When In3PAs2 (space group Immm, #71) is calculated with r²SCAN, the average volume per atom is 22.2 Å^3/atom.